Computed values

We ran r2SCAN on HSE06 geometries on Mn on the Ti site (MnTi) in anatase (titanium dioxide) (charge 0, spin 3/2, about D2d symmetry, nucleus: Ti with 6 O at 1.91 to 1.99 Å, 3.02 Å from the atom with the most spin, mean of 4 alike) (remark: not checked against measurements) and found that its ⁴⁷Ti quadrupolar coupling constant is 7.76 MHz.